First-principles data

1. HfTi3V2Si4Ge2 [Pmm2]: optB86b-vdW (remark: doubtful: it includes the strain energy of another functional's geometry) ΔE_mix vs. Cmmm Ti2VSi2Ge and Cmmm Hf2VSi2Ge 7.744 meV per atom
2. HfTiVSi2Ge [Pmmn, no. 59]: TM (remark: doubtful: the cell and its end members may not have kept one structure) ΔE_mix vs. Cmmm Ti2VSi2Ge and Cmmm Hf2VSi2Ge 9.488 meV per atom